Computed values

r2SCAN meta-GGA gives Ni2Pd5Au5 (space group C2/m) a volume magnetization μ0M of 0.16 T and a degree of spin polarisation at the Fermi energy of -48 %.
r2SCAN meta-GGA predicts that MgHf12In3 (space group P4/mmm) has a width of the hyperbolic region of 0.00 eV and a mean imaginary part of the interband dielectric function from 800 to 2500 nm of 50.
r2SCAN+U gives Cu3MnO6 (space group Cmmm) an ε2^inter(0.5 eV) of 1.5, an ε2^inter(0.75 eV) of 5.5, an ε2^inter(1 eV) of 9.9, an ε2^inter(1.25 eV) of 9.8, an ε2^inter(1.5 eV) of 14 and an ε2^inter(2 eV) of 11.
r2SCAN shifted to the HSE06 gap predicts that RbK2TbV2O8 (space group P-3m1) (remark: 4f levels left out) has a direct optical absorption onset E_onset at 1 μm⁻¹ of 5.10 eV, a theoretical absorption onset energy minus bandgap of 0.12 eV, a direct optical absorption onset E_onset at 10 μm⁻¹ of 5.39 eV, a direct optical absorption coefficient α at λ = 589 nm of 0.00 per μm and an ideal solar cell efficiency η (thickness L = 0.5 μm, direct absorption) of 0.0 %.
r2SCAN+SOC predicts that Ti2CrCoIr2Ga2 (space group P-4m2) has a magnetocrystalline anisotropy constant of -2.08 MJ/m³, a MCA energy of -0.72 meV per magnetic atom and a spin magnetization of 0.10 T.
r2SCAN meta-GGA predicts that MgPdAuZn (space group F-43m) has a volume of 16 Å³ per atom.
r2SCAN meta-GGA gives WMnAl2 (space group P4mm) a mean atoms-in-molecules (AIM) basin volume for W of 21.1 Å3, a mean atoms-in-molecules (AIM) basin volume for Mn of 15.7 Å3 and a mean atoms-in-molecules (AIM) basin volume for Al of 8.8 Å3.
r2SCAN meta-GGA gives Hf3NiZn2Al3 (space group P-62m) an electric field gradient Vzz at Al of 0.57 ×10²¹ V/m², an EFG asymmetry parameter η at the Al site of 0.92, a magnitude of CQ(Al) of 2.03 MHz and a highest ν_NQR(Al) of 0.544 MHz.
r2SCAN+rVV10 predicts that C6H3CsN2O6 (space group P-1) has a mh at 16° to [100] of 3.6 m_e, a hole mass mh at 4° off the b-axis of 6.2 m_e and a hole effective mass at 4° from the c* axis of 23 m_e.
r2SCAN+SOC predicts that HgS (space group P63/m) has a magnitude of the valence-band spin splitting of 0.00 meV, a valence-band spin-splitting constant of 0.00 eV Å, a conduction-band spin splitting Δc of 0.00 meV and a k-linear conduction-band spin-splitting coefficient of 0.00 eV Å.
r2SCAN meta-GGA predicts that Ru2PdAl3 (space group P4/mmm) has an electric field gradient Vzz at Ru of 2.33 ×10²¹ V/m², an EFG asymmetry parameter η at the Ru site of 0.00, a magnitude of CQ(Ru) of 25.9 MHz, a highest ν_NQR(Ru) of 7.77 MHz, an electric field gradient Vzz at Pd of -7.26 ×10²¹ V/m² and an EFG asymmetry parameter η at the Pd site of 0.00.
r2SCAN+U shifted to the HSE06 gap gives BaMnF4 (space group Cmc2_1) a n (E ∥ a, λ = 589 nm) of 1.54, a b-axis refractive index at 589 nm of 1.52 and a nc(589 nm) of 1.53. Experiment gives BaMnF4 (Cmc21) a refractive index of 1.48 (at 589 nm, least principal value) and a refractive index of 1.489 (least principal value).